| crystal | system | theory | remark | Bader charge on Ne [e] | largest shift in position of a host atom [Å] | strain energy stored in the glass [eV] |
|---|---|---|---|---|---|---|
| non-crystalline Si2N2O | one Ne atom, at one cell's bottleneck, in a ring of 5 Si, 4 N and 1 O atoms, centred 2.07 Å from the nearest atom of the undisturbed glass, closest contact Ne to N 2.31 Å, at the transition state | r²SCAN+rVV10 | a learned potential made the glass | -0.07 | 0.26 | 0.36 |
| densified form of amorphous SiO2 | one Ne atom, at one cell's lowest site, centred 3.02 Å from the nearest atom of the undisturbed glass, closest contacts Ne to O 3.03 Å and Ne to O 3.03 Å, at rest | r²SCAN+rVV10 | the glass is a bond-switching model | -0.02 | 0.01 | 0.00 |
| OSG (SiCOH) with two methyl groups per three Si atoms (modeled as Si27C18O45H54) | one Ne atom, guest stationary in the most stable position of one cell, its centre 2.25 Å from the nearest atom of the empty glass, nearest guest–host pair Ne–H at 2.54 Å | r²SCAN+rVV10 | the glass is a bond-switching model | -0.02 | 0.33 | 0.00 |